First-principles data

| Formula | System | Method | Remark | Shortest V-Se distance [Å] |
|---|---|---|---|---|
| one V atom on free-standing monolayer 1H-MoSe2 with O in place of one Se of the upper face | at its deepest site | r²SCAN+rVV10 | a lower state that displaces an atom of the sheet isn't counted | 2.52 |